a-InGaZnO4 surface, OH coverage 6.9 nm⁻², reaction O-SiH2(NEt2)* + H2O → O-SiH2(OH)* + HNEt2 (co-reactant's ligand exchange; following O-H* + SiH2(NEt2)2 → O-SiH2(NEt2)* + HNEt2; the grafted Si is bonded to one O of the surface), 1.16 nm² cell / transition-state theory on ωB97M-V//r2SCAN+rVV10 (remark: r2SCAN+rVV10 missed its lab check on barriers; a lower path may exist; one patch of a glass that a learned potential made) / lg(r/s⁻¹) per free surface site, gas → TS, 1 Torr, 100 °C -1.2 / lg(r/s⁻¹) per free surface site, gas → TS, 1 Torr, 200 °C -0.7 / lg(r/s⁻¹) per free surface site, gas → TS, 1 Torr, 300 °C -0.4 / lg(r/s⁻¹) per free surface site, gas → TS, 1 Torr, 400 °C -0.2 / log10[k(100 °C)/s⁻¹], starting from the adsorbed state 0.0 / log10[k(200 °C)/s⁻¹], starting from the adsorbed state 2.5
CH3O adsorbed on the Ru(0001) surface with 1.3 preadsorbed EtCp ligands per nm², 1.59 nm² cell / RPBE//rev-vdW-DF2 (remark: the same calculation in rev-vdW-DF2 missed its lab check on clean surfaces) / ΔE_form with CH4, H2O and H2 gases as the energy reference 1.44 eV